Computed values

We ran PET-OMAD-S (machine-learned potential) on SrSi2 (space group Pnma, no. 62) and found that its incompressibility is 37 GPa. Experimentally, SrSi2 (SrSi2 type, P4332) has a bulk modulus of 50.3 GPa.